Computed values

compound & system & functional & remark & result \\
\hline
a-SiN:H (56 at.% Si, 15 at.% N and 29 at.% H, 2.368 g/cc) & - & r²SCAN+rVV10 & a learned potential made the glass; this method failed its lab check; its conductivities tend to be low & AF thermal conductivity at room temperature 0.644 W/(m K); thermal diffusivity at room temperature 0.336 mm²/s \\
a-Hf–Sc–O–N (33.6 at.% Hf, 3.3 at.% Sc, 44.8 at.% O and 18.3 at.% N) & - & r²SCAN+rVV10 & a learned potential made the glass & density ρ 9.40 g/cm^3 \\
amorphous Sb57Te43 & - & r²SCAN+rVV10 & a learned potential made the glass & density ρ 5.996 g/cm^3; elastic modulus (E) 24.120 GPa; average CN 2.813; average bond length 2.907 angstrom; formation energy per atom 0.044 eV atom⁻¹ \\
amorphous Co55Fe25B10Ti10 & - & DFT (r2SCAN) & a learned potential made the glass & harmonic specific heat at 100 K 0.239 J/(g K); harmonic specific heat at 150 K 0.329 J/(g K); harmonic specific heat at 200 K 0.379 J/(g K); harmonic specific heat at 250 K 0.409 J/(g K); harmonic specific heat at room temperature 0.427 J/(g K); harmonic specific heat at 400 K 0.447 J/(g K) \\
a-Hf$_{16.7}$Zr$_{7.9}$Si$_{4.6}$Ta$_{3.6}$O$_{67.3}$ & - & r²SCAN with HSE06's shift & a learned potential made the glass & computed E$_{Tauc}$ 5.256 eV; real part of the refractive index at 633 nm 2.038 \\
a-Ga$_{11.4}$Sn$_{11}$In$_{8.7}$Zn$_{8.3}$O$_{60.6}$ & - & DFT (r2SCAN) & a learned potential made the glass & ε(0) 14.264 \\
a-Sn$_{25.3}$Si$_{8}$O$_{66.7}$ & - & r²SCAN+rVV10 & a learned potential made the glass; this method failed its lab check; its conductivities tend to be low & Allen-Feldman thermal conductivity at 100 K 0.378 W/(m K); Allen-Feldman thermal conductivity at 150 K 0.495 W/(m K); Allen-Feldman thermal conductivity at 200 K 0.574 W/(m K); Allen-Feldman thermal conductivity at 250 K 0.629 W/(m K); Allen-Feldman thermal conductivity at 400 K 0.717 W/(m K); Allen-Feldman thermal conductivity at 500 K 0.744 W/(m K) \\
amorphous Al42Y33Hf25 oxide & - & r²SCAN+rVV10 & a learned potential made the glass & average Born dynamical charge of aluminum 2.81 e; average Born dynamical charge of hafnium 4.63 e; average Born dynamical charge of oxygen -2.20 e; average Born dynamical charge of yttrium 3.74 e \\
amorphous As47Ge13Se40 & - & r²SCAN+rVV10 & a learned potential made the glass & harmonic specific heat at 100 K 0.221 J/(g K); harmonic specific heat at 150 K 0.267 J/(g K); harmonic specific heat at 200 K 0.290 J/(g K); harmonic specific heat at 250 K 0.302 J/(g K); harmonic specific heat at room temperature 0.309 J/(g K); harmonic specific heat at 400 K 0.317 J/(g K) \\
a-InGaZnO$_{4}$ & Ir replacing Ga (IrGa), average over sites & hybrid DFT (HSE06) & this method missed its lab check; a learned potential made the glass & vertical defect level above E$_{v}$, charge state +2 to +1 2.17 eV; vertical charge transition level below the CBM, charge +2 to +1 0.52 eV; vertical defect level above E$_{v}$, charge state +1 to +2 0.34 eV; vertical charge transition level below the CBM, charge +1 to +2 2.35 eV; vertical defect level above E$_{v}$, charge state 0 to +1 1.16 eV; vertical charge transition level below the CBM, charge 0 to +1 1.53 eV \\
a-Si$_{24}$K$_{8.4}$Ca$_{7.6}$O$_{59.9}$ & - & r²SCAN+rVV10 & a learned potential made the glass; the cells have voids & average Born dynamical charge of calcium 2.27 e; average Born dynamical charge of potassium 1.17 e; average Born dynamical charge of oxygen -1.67 e; average Born dynamical charge of silicon 3.02 e \\
a-Ti$_{9.2}$Nb$_{8}$Ta$_{7.4}$Hf$_{6.2}$O$_{69.2}$ & - & r²SCAN+rVV10 & a learned potential made the glass; this method failed its lab check; its conductivities tend to be low & Allen-Feldman thermal conductivity at 100 K 0.385 W/(m K); Allen-Feldman thermal conductivity at 150 K 0.537 W/(m K); Allen-Feldman thermal conductivity at 200 K 0.648 W/(m K); Allen-Feldman thermal conductivity at 250 K 0.730 W/(m K); Allen-Feldman thermal conductivity at 400 K 0.869 W/(m K); Allen-Feldman thermal conductivity at 500 K 0.914 W/(m K) \\
a-Ti$_{22}$Hf$_{8.5}$Y$_{3.4}$O$_{66.1}$ & - & r²SCAN+rVV10 & a learned potential made the glass & high-frequency dielectric constant 5.01; static permittivity ε$_{s}$ 25.4 \\
a-In$_{26.4}$Ge$_{11.3}$O$_{62.3}$ & - & r²SCAN+rVV10 & a learned potential made the glass; this method failed its lab check; its conductivities tend to be low & Allen-Feldman thermal conductivity at 100 K 0.407 W/(m K); Allen-Feldman thermal conductivity at 150 K 0.530 W/(m K); Allen-Feldman thermal conductivity at 200 K 0.614 W/(m K); Allen-Feldman thermal conductivity at 250 K 0.671 W/(m K); Allen-Feldman thermal conductivity at 400 K 0.761 W/(m K); Allen-Feldman thermal conductivity at 500 K 0.788 W/(m K) \\
amorphous Si54Na30Zr16 oxide & - & r²SCAN+rVV10 & a learned potential made the glass & minimum thermal conductivity at room temperature (Cahill-Pohl model) 0.92 W/(m K); κ$_{min}$ (Cahill-Pohl, high-T limit) 1.0 W/(m K); longitudinal sound velocity 4.99 km/s; shear-wave velocity V$_{S}$ 2.88 km/s \\
a-Nb$_{13.3}$Ta$_{9.7}$Hf$_{6.5}$O$_{70.5}$ & - & r²SCAN+rVV10 & a learned potential made the glass & high-frequency dielectric constant 4.23; static permittivity ε$_{s}$ 20.2 \\